We ran r²SCAN+rVV10 on a Ni$_3$TlO$_6$(010) slab (space group C2/m) (16.9 Å thick layer) (remark: doubtful: it includes the strain energy of another functional's geometry) and found that its E$_{surf}$ is 1.10 J/m^2.

When a CoSrAsO$_6$(11$\bar{2}$0) slab (space group P312) (4.9 Å thick layer) is calculated with GAM, the IP is 6.84 eV.

We ran DFT (LDA) on Si replacing N (Si$_\text{N}$) (site 3 of 7) in Sc$_4$Y$_3$N$_7$ (space group Imm2) (sublattice concentration 1/14) (remark: doubtful: it includes the strain energy of another functional's geometry) and found that its substitution energy is 6.00 eV.

We ran r²SCAN+D3(BJ)+SOC on a neutral Ge vacancy (V$_\text{Ge}$) (5-fold site) in RuLaGe$_3$ (space group I4mm) (supercell of 25 atoms) and found that its electronic DOS in a window of about ±0.4 eV centered on the Fermi energy is 0.460 states/eV per atom.

When Mn replacing Mg (Mn$_\text{Mg}$) in trirutile-type magnesium tantalate (sublattice concentration 1/4) is calculated with DFT-HSE06 (remark: doubtful: differences from other cells or methods may come from unequal k-meshes, smearings or other settings), the largest single-site spin moment (m$_{max}$) is 4.371 μ_B.

We ran DFT-PBEsol on a Ni$_4$Pt(110) slab (space group I4/m) (8.0 Å thick layer) and found that its electronic DOS in a window of about ±0.2 eV centered on the Fermi energy is 1.658 states/eV per atom, its spin polarisation of the electronic states near the Fermi level is -68.83 % and its largest single-site spin moment (m$_{max}$) is 0.791 μ_B.

We ran DFT-r2SCAN on a titanium diselenide(001) slab (space group Fd$\bar{3}$m) (5.0 Å thick layer) and found that its electron affinity χ is 5.11 eV.

We ran PBEsol+D3(BJ) on a rhombohedral KO$_3$I(11$\bar{2}$0) slab (space group R3m) (12.3 Å thick layer) (remark: doubtful: it includes the strain energy of another functional's geometry) and found that its E$_{surf}$ is 0.39 J/m^2.